At the DFT (PBE) level, Li$_{2}$NbOsO$_{6}$ (R$\bar{3}$) shows a DOS near E$_{F}$ (about ±0.2 eV) of 0.381 states/eV per atom, a spin polarisation of the electronic states near the Fermi level of 47.96 % and a maximum spin magnetic moment on a single atom of 1.546 μ_B.
At the DFT-LDA level, Ge$_{2}$SiC (P3m1) (-1.5% (0001) biaxial strain) (remark: doubtful) shows a DOS near E$_{F}$ (about ±0.2 eV) of 0.196 states/eV per atom.
According to DFT (PBEsol), Cd$_{2}$CrO$_{4}$ (I4/mmm) has a DOS near E$_{F}$ (about ±0.2 eV) of 0.324 states/eV per atom, a spin polarisation of the electronic states near the Fermi level of 84.24 % and a maximum spin magnetic moment on a single atom of 1.478 μ_B.
At the r2SCAN meta-GGA level, InAgTe$_{2}$ (P$\bar{4}$2$_{1}$m) (remark: doubtful) shows a DOS near E$_{F}$ (about ±0.2 eV) of 0.155 states/eV per atom.
At the PW91 level, WHfSi$_{2}$ (P$\bar{6}$m2) (using the WTiSi$_{2}$ cell parameters) shows a DOS near E$_{F}$ (about ±0.2 eV) of 0.400 states/eV per atom and a mean Fermi velocity ⟨v$_{F}$⟩ of 4.830 10⁵ m/s.
According to DFT (PBE), MgZrBi2 (R-3m) (-1% uniaxial strain along [0001]) has a DOS near E$_{F}$ (about ±0.2 eV) of 0.409 states/eV per atom and a mean Fermi velocity ⟨v$_{F}$⟩ of 4.978 10⁵ m/s.
According to DFT (PBE), Ta2VMn (P2/m) (+2% biaxial strain in the (001) plane, other dimensions held) has a DOS near E$_{F}$ (about ±0.2 eV) of 1.042 states/eV per atom, a mean Fermi velocity ⟨v$_{F}$⟩ of 3.540 10⁵ m/s, an E(ε) − E(0) of 15.83 meV per atom and a mean biaxial stress (tension positive) of 8.131 GPa.
According to DFT (PBEsol), Ni2AgCuAl2 (Amm2) (+3.6% biaxial strain in the (001) plane, other dimensions held) has a DOS near E$_{F}$ (about ±0.2 eV) of 0.411 states/eV per atom, an E(ε) − E(0) of 34.20 meV per atom and a mean biaxial stress (tension positive) of 9.360 GPa.
At the DFT (PBE) level, Pd$_{3}$Ag$_{3}$Ge$_{2}$ (R$\bar{3}$m) (at 4 GPa) shows a DOS near E$_{F}$ (about ±0.2 eV) of 0.440 states/eV per atom.
According to rev-vdW-DF2, Ge2InGaTe5 (P3m1) has a DOS near E$_{F}$ (about ±0.2 eV) of 0.337 states/eV per atom.
According to r2SCAN meta-GGA, WMoN$_{2}$ (P3m1) ((0001) biaxial strain, ε$_{∥}$ = -2.4%, ε$_{⊥}$ = 0) has a DOS near E$_{F}$ (about ±0.2 eV) of 0.307 states/eV per atom, an E(ε) − E(0) of 35.37 meV per atom and a mean biaxial stress (tension positive) of -24.46 GPa.
According to DFT-LDA, CrMn$_{2}$GaN (P4/mmm) ((001) biaxial strain, ε$_{∥}$ = -3%, ε$_{⊥}$ = 0) has a DOS near E$_{F}$ (about ±0.2 eV) of 0.951 states/eV per atom, a spin polarisation of the electronic states near the Fermi level of 17.52 %, a maximum spin magnetic moment on a single atom of 0.681 μ_B and a mean biaxial stress (tension positive) of -24.24 GPa.
At the DFT (PBEsol) level, W2O3Te3 (Cmm2) (at 4 GPa) (remark: doubtful) shows a DOS near E$_{F}$ (about ±0.2 eV) of 0.135 states/eV per atom.
According to r2SCAN meta-GGA, Pt$_{3}$Ni$_{3}$GeSi$_{2}$ (I$\bar{4}$m2) ((001) biaxial strain, ε$_{∥}$ = +1.5%, ε$_{⊥}$ = 0) has a DOS near E$_{F}$ (about ±0.2 eV) of 0.328 states/eV per atom.
At the MS2 level, CoNi$_{3}$Si$_{4}$ (Pm) shows a DOS near E$_{F}$ (about ±0.2 eV) of 0.258 states/eV per atom.
At the SCAN level, ZrTiN2 (P4/mmm) shows a DOS near E$_{F}$ (about ±0.2 eV) of 0.396 states/eV per atom and a mean Fermi velocity ⟨v$_{F}$⟩ of 7.669 10⁵ m/s.
According to rSCAN, NbMoS$_{3}$ (P2$_{1}$/m) (under +2.25% shear between [001] and [010]) has a DOS near E$_{F}$ (about ±0.2 eV) of 0.329 states/eV per atom.
At the r2SCAN meta-GGA level, SrIn$_{2}$Si$_{2}$ (I4/mmm) shows a DOS near E$_{F}$ (about ±0.2 eV) of 0.384 states/eV per atom.
According to PBE+D3(BJ), TaPtAs2Br2 (Pm) has a DOS near E$_{F}$ (about ±0.2 eV) of 0.364 states/eV per atom.
According to DFT-LDA, SrCdO2 (P4/mmm) has a DOS near E$_{F}$ (about ±0.2 eV) of 0.114 states/eV per atom.
At the PBE+D3(BJ) level, TaMoS$_{2}$Se$_{2}$ (P3m1) (-1.5% (0001) biaxial strain) shows a DOS near E$_{F}$ (about ±0.2 eV) of 0.430 states/eV per atom, an E(ε) − E(0) of 7.157 meV per atom and a mean biaxial stress (tension positive) of -3.787 GPa.
At the PBE+D2 level, CoAg$_{2}$ (P$\bar{3}$m1) (remark: not the ground state) shows a DOS near E$_{F}$ (about ±0.2 eV) of 0.891 states/eV per atom, a mean Fermi velocity ⟨v$_{F}$⟩ of 3.771 10⁵ m/s, a spin polarisation of the electronic states near the Fermi level of -68.91 % and a maximum spin magnetic moment on a single atom of 1.834 μ_B.
At the WC level, YZrPt$_{4}$ (F$\bar{4}$3m) (at 15 GPa) shows a DOS near E$_{F}$ (about ±0.2 eV) of 0.571 states/eV per atom.
At the DFT (PBE) level, WAlB3 (Cm) shows a DOS near E$_{F}$ (about ±0.2 eV) of 0.094 states/eV per atom.